Calculations on MoNbO₂ [P2₁] with r2SCAN meta-GGA yield a magnetization M of 0.00 μ_B/atom.
Calculations on ScCr2Co [P4mm] with r2SCAN meta-GGA yield a magnetization M of 0.00 μ_B/atom.
Calculations on N₂Nb₃ [P6₃22] with r2SCAN meta-GGA yield a magnetization M of 0.00 μ_B/atom.
With r2SCAN+rVV10, we obtain for Fe₂PdS₄ [P1̄] a magnetization M of 0.00 μ_B/atom.
Calculations on F₇IrTe [P2₁/m] with r2SCAN+rVV10 yield a magnetization M of 0.00 μ_B/atom.
Calculations on Bi₂Sc₂TeY [P6₃/mmc] with r2SCAN meta-GGA yield a magnetization M of 0.00 μ_B/atom.
With r2SCAN meta-GGA, we obtain for Eu₃Hf₃Sb₄ [P6̄m2] (remark: the magnetic order is undecided) a magnetization M of 2.11 μ_B/atom.
With r2SCAN+rVV10, we obtain for Co₆P₂Si [I4/mmm] a magnetization M of 0.00 μ_B/atom.